Computed values

amorphous InGaZnO4 (cooled at 270 K/ps), In atom (neighbours O at 2.16, 2.17, 2.19 and 2.28 Å; H at 1.76 Å; nearest metal Zn at 3.07 Å; 1.76 Å from the defect) at interstitial H (charge -1; as H on metal; nearest metals In at 1.8 Å, Zn at 2.1 Å, In at 2.8 Å, Ga at 3.1 Å and Zn at 3.3 Å)
functional: HSE06 ΔSCF on r²SCAN geometries
remark: not checked against measurements; a learned potential made the glass; usually not the lowest form at this charge; includes a lasting rearrangement of the glass; without the cell's charged background, about 0.2 eV higher per unit of positive charge
In 3d BE shift vs. mean In BE of the defect-free film: 0.00 eV